First-principles data

rhodium aluminide (RhAl) (Pm$\bar{3}$m), vacancy-mediated Li diffusion, substituting for Al, as a complex with a vacant Al site
functional: optB86b-vdW on r²SCAN geometries
remark: not checked against measurements; activation energies built on it missed their lab check
activation energy for migration in three dimensions: 2.07 eV
highest saddle-point energy for solute jumps, relative to the most stable solute–vacancy pair: 1.68 eV

Hf (P63/mmc), Ir migration by the interstitial mechanism
functional: r2SCAN meta-GGA
remark: not checked against measurements; a lower path may be missing; activation energies built on it missed their lab check
activation energy for migration in three dimensions: 0.16 eV

ruthenium monosilicide (RuSi) (Pm$\bar{3}$m), vacancy-mediated Na diffusion, substituting for Si, as a complex with a vacant Si site
functional: PBEsol on r²SCAN geometries
remark: not checked against measurements; activation energies built on it missed their lab check
activation energy for migration in three dimensions: 2.24 eV
highest saddle-point energy for solute jumps, relative to the most stable solute–vacancy pair: 2.24 eV

nickel monoaluminide (NiAl) (Pm$\bar{3}$m), vacancy-mediated Ir diffusion, substituting for Ni, as a complex with a vacant Ni site
functional: optB86b-vdW on r²SCAN geometries
remark: not checked against measurements; activation energies built on it missed their lab check
activation energy for migration in three dimensions: 3.26 eV
highest saddle-point energy for solute jumps, relative to the most stable solute–vacancy pair: 3.26 eV

diffusion of the pair of substitutional P and a vacancy on Si sites along the (112)[1-10] symmetric tilt grain boundary in C11b MoSi2
functional: RPBE
remark: not checked against measurements
migration energy along [1$\bar{1}$0]: 1.72 eV
migration energy along [11$\bar{1}$]: 2.40 eV
migration barrier along the easiest direction, referenced to bulk: 0.95 eV
migration barrier in the easiest direction minus the bulk's, plus the segregation energy: -0.88 eV

tungsten disilicide (WSi$_2$) (I4/mmm), vacancy-mediated Y diffusion, substituting for W, as a complex with a vacant W site
functional: optB86b-vdW on r²SCAN geometries
remark: not checked against measurements; an upper bound; activation energies built on it missed their lab check
activation energy for migration within the (001) plane: 5.77 eV
E$_m$ (3D), upper bound: 9.06 eV
highest saddle-point energy for solute jumps, relative to the most stable solute–vacancy pair: 5.52 eV

vanadium nitride (VN) (P$\bar{6}$m2), vacancy-mediated Fe diffusion, substituting for V, as a complex with a vacant V site
functional: PBEsol on r²SCAN geometries
remark: not checked against measurements; activation energies built on it missed their lab check
activation energy for migration within the (001) plane: 2.42 eV
E$_m$ (3D), upper bound: 2.82 eV
highest saddle-point energy for solute jumps, relative to the most stable solute–vacancy pair: 2.18 eV

nickel disilicide (NiSi$_2$) (Fm$\bar{3}$m), vacancy-mediated Li diffusion, substituting for Si, as a complex with a vacant Si site
functional: PBEsol on r²SCAN geometries
remark: not checked against measurements; an upper bound; activation energies built on it missed their lab check
activation energy for migration in three dimensions: 1.32 eV
highest saddle-point energy for solute jumps, relative to the most stable solute–vacancy pair: 0.74 eV

diffusion of the interstitial H along the coincidence interface of Si-terminated CoSi2(111) with Ru(0001), surface cell ratio 7:13, misorientation 5.2°, Ru strain ε1 = 2%, ε2 = 2%
functional: r2SCAN meta-GGA
remark: this method missed its lab check; an idealized interface
migration energy along [$\bar{1}$01]: 0.44 eV
migration energy along [1$\bar{2}$1]: 0.44 eV
migration barrier along the easiest direction, referenced to bulk: 0.24 eV
migration barrier in the easiest direction minus the bulk's, plus the segregation energy: -0.56 eV

molybdenum phosphide (MoP) (P$\bar{6}$m2), Ag diffusing interstitially
functional: r2SCAN meta-GGA
remark: not checked against measurements
activation energy for migration within the (001) plane: 0.92 eV
activation energy for migration in three dimensions: 1.70 eV
formation energy of the highest transition state for Ag migration, referenced to bulk Ag: 8.42 eV

dimolybdenum carbide (Mo$_2$C) (Pbcn), Cd diffusing interstitially, axes a < c < b
functional: optB86b-vdW on r²SCAN geometries
remark: not checked against measurements
migration energy along [001]: 0.56 eV
activation energy for migration in three dimensions: 1.78 eV
formation energy of the highest transition state for Cd migration, referenced to bulk Cd: 7.95 eV

titanium trialuminide (TiAl$_3$) (I4/mmm), vacancy-mediated Mo diffusion, initial configuration Mo on Al site plus V(Al), ground-state pair has Mo shifted to the Ti site
functional: optB86b-vdW on r²SCAN geometries
remark: not checked against measurements; a lower, disordered structure isn't counted; an upper bound; activation energies built on it missed their lab check
activation energy for migration within the (001) plane: 1.60 eV
E$_m$ (3D), upper bound: 2.00 eV
highest saddle-point energy for solute jumps, relative to the most stable solute–vacancy pair: 1.26 eV